DFT results

## MnNiSn in P6_3/mmc, No. 194, (11-20)-oriented surface, film thickness 8.6 Å
GGA-PBEsol results
D(E) averaged from about 0.2 eV below to about 0.2 eV above E_F: 0.812 states/eV per atom
electron spin polarization in an energy window around E_F: -33.05 %
largest local magnetic moment (spin contribution): 3.571 Bohr magnetons

## Zr2Co2Cu in P4/mbm, No. 127, (100)-oriented surface, film thickness 13.2 Å
vdW-DF2 results
D(E) averaged from about 0.2 eV below to about 0.2 eV above E_F: 1.048 states/eV per atom

## Ca4In2O in I4_1/amd, No. 141, (001)-oriented surface, film thickness 20.5 Å
LDA results
D(E) averaged from about 0.2 eV below to about 0.2 eV above E_F: 0.654 states/eV per atom

## Ti3FeN in Cmcm, No. 63, (110)-oriented surface, film thickness 11.4 Å
GGA-PBEsol results
D(E) averaged from about 0.2 eV below to about 0.2 eV above E_F: 0.806 states/eV per atom

## Pd4Au3Sn2 in C2/m, (010) surface, 8.3 Å film
GGA-PBEsol results
remark: doubtful
D(E) averaged from about 0.2 eV below to about 0.2 eV above E_F: 0.380 states/eV per atom

## Nb7S12 in C2/m, No. 12, 2D form, 2-layer stack
r2SCAN+D3(BJ) results
D(E) averaged from about 0.2 eV below to about 0.2 eV above E_F: 0.523 states/eV per atom

## MgZr3 in Pmmn
LDA results
D(E) averaged from about 0.2 eV below to about 0.2 eV above E_F: 0.902 states/eV per atom
Hill-averaged shear modulus G_H: 46.19 GPa
E_VRH: 118.3 GPa
ν_VRH: 0.280
polycrystalline longitudinal sound velocity: 5.085 km/s
transverse sound velocity v_t of the polycrystalline aggregate: 2.809 km/s

## WIr2Al, (110) film, about 10 Å thick
r²SCAN results
D(E) averaged from about 0.2 eV below to about 0.2 eV above E_F: 0.599 states/eV per atom

## LaIr2Al2 in P4/nmm, (100) surface, 8.5 Å film
r2SCAN+D3(BJ) results
D(E) averaged from about 0.2 eV below to about 0.2 eV above E_F: 0.567 states/eV per atom

## LaYAu4, film with its surfaces parallel to the (101) planes, ≈10-Å-thick layer
HSEsol+SOC results
remark: doubtful
D(E) averaged from about 0.2 eV below to about 0.2 eV above E_F: 0.398 states/eV per atom

## Ru7Co in P-6m2
HSE06 results
D(E) averaged from about 0.2 eV below to about 0.2 eV above E_F: 0.632 states/eV per atom
electron spin polarization in an energy window around E_F: -3.82 %
largest local magnetic moment (spin contribution): 2.178 Bohr magnetons

## Ta5Mo3 in P4/mmm, No. 123, (110)-oriented surface, film thickness 11.4 Å
BEEF-vdW results
D(E) averaged from about 0.2 eV below to about 0.2 eV above E_F: 0.802 states/eV per atom

## Sc5Sb4Te in I4/m, No. 87, (001)-oriented surface, film thickness 8.7 Å
HSE06 results
D(E) averaged from about 0.2 eV below to about 0.2 eV above E_F: 0.214 states/eV per atom

## Fe2TlS2 in I4/mmm, No. 139, (100)-oriented surface, film thickness 5.4 Å
GGA-PBEsol results
remark: doubtful
D(E) averaged from about 0.2 eV below to about 0.2 eV above E_F: 0.650 states/eV per atom
electron spin polarization in an energy window around E_F: -44.54 %
largest local magnetic moment (spin contribution): 1.635 Bohr magnetons

## Sr2Ir2CuSi3 in Amm2, No. 38
r2SCAN+SOC results
D(E) averaged from about 0.2 eV below to about 0.2 eV above E_F: 0.418 states/eV per atom

## Ta4C2N in R-3m, No. 166, (11-20)-oriented surface, film thickness 6.2 Å
r²SCAN results
D(E) averaged from about 0.2 eV below to about 0.2 eV above E_F: 0.594 states/eV per atom